Calculated properties

crystal & space group & case & method & remark & result \\
\hline
NiSi(010) slab with one Cl atom substituted at the Ni site 3.3 Å below its Ni/Si-terminated surface & - & crystal axes b, a, c in order of increasing length & RPBE on rescaled rev-vdW-DF2 geometries & the same calculation in rev-vdW-DF2 missed its lab check on pure metals; metastable, as a structure with a displaced host atom lies lower & substitution energy (Cl taken from gaseous HCl minus ½ H2, Ni returned to ferromagnetic solid Ni) 5.34 eV; segregation energy (from the like site 5.0 Å deep, negative if this site is favored) -0.29 eV \\
amorphous InGaZnO4 (cooled at 270 K/ps) & - & O atom (bonded to 1 Ga and 3 Zn; to 1 Ga and 2 Zn without the defect; 3.93 Å from the defect) at an O vacancy holding two H (charge +2; as one H on metal and a hydroxyl; the missing O was bonded to 2 In and 1 Ga; nearest metals Ga at 1.8 Å, In at 2.4 Å, Zn at 2.9 Å, In at 3.0 Å and In at 3.7 Å) & HSE06 on r2SCAN geometries & such values missed their lab check; a learned potential made the glass & quadrupole coupling C_Q of ¹⁷O -3.17 MHz \\
GaAs & F-43m & chromium on the gallium sublattice at the As-core 30° Shockley partial dislocation, Burgers vector 1/6⟨112⟩, line along ⟨110⟩, glide plane (111), core structure: glide set, with its core atoms paired along the line, one defect per 16.0 Å of line & r2SCAN & this method missed its lab check in Si; includes the potential of a charged line, which depends on the cell & binding energy to the dislocation (positive if they attract, charge -1) 1.09 eV \\
hydroxylated monoclinic HfO2(-111) surface with terminal and bridging OH densities of 2.3 and 2.3 nm⁻², respectively & - & reaction OH* + CF3COOH → O2CCF3* + H2O (surface group's replacement), 1.31 nm² surface cell & RPBE//r2SCAN+rVV10 & not checked against measurements; a more strongly bound state lies off this path & adsorption energy before reaction (negative if bound) 0.15 eV \\